Simulation summary

| crystal | symmetry | method | remark | energy difference ΔE with respect to the Pmm2 phase [meV atom⁻¹] |
|---|---|---|---|---|
| Ta2O5 | Pbam | DFT (LDA) | - | 113.7 |
| Pb2ZrTiO6 | P4mm | revTPSS | doubtful: it includes the strain energy of another functional's geometry | -9.68 |